Computed values

Within r2SCAN+rVV10, the hydroxylated MgO(111) surface (13.1 bridging OH per nm²) after substitution of 1.1 OH per nm² with F (0.92 nm² slab cell) is found to have a number of cleaved back bonds in the supercell of 0. H adsorbed on clean Ag(111), coverage 3.5 nm⁻² (0.86 nm² slab cell) was studied in r2SCAN+rVV10, where its number of cleaved back bonds in the supercell equals 0. Within r2SCAN+rVV10, Ge(111):H, one H on each top Ge atom, after substituting Br for 4.8 H per nm² (1.25 nm² slab cell) is found to have a number of cleaved back bonds in the supercell of 0. AlN(101̄0) with one OH on each top Al and one H on each top N, after 6.5 OH per nm² are replaced by Br (0.93 nm² slab cell) was studied in r2SCAN+rVV10 (remark: the starting surface has a lower form), where its number of cleaved back bonds in the supercell equals 0. F-covered GaAs(110) at a coverage of 4.4 F atoms/nm², starting from the clean surface (1.35 nm² slab cell) was studied in r2SCAN+rVV10 (remark: a rebuilt layer, which a real surface needn't reach), where its number of cleaved back bonds in the supercell equals 8. anatase-phase TiO₂(001) slab, originally clean, partially S-exchanged (3.1 O per nm² replaced) (1.28 nm² slab cell) was studied in r2SCAN+rVV10 (remark: the starting surface has a lower form), where its number of cleaved back bonds in the supercell equals 0. initially bare Cu₂O(111), after replacing 2.4 O per nm² by 2 Cl each (1.24 nm² slab cell) was studied in r2SCAN+rVV10 (remark: a rebuilt layer, which a real surface needn't reach), where its number of cleaved back bonds in the supercell equals 11. Within r2SCAN+rVV10, Br adsorbed on clean Ir(100), coverage 6.8 nm⁻² (1.18 nm² slab cell) is found to have a number of cleaved back bonds in the supercell of 0.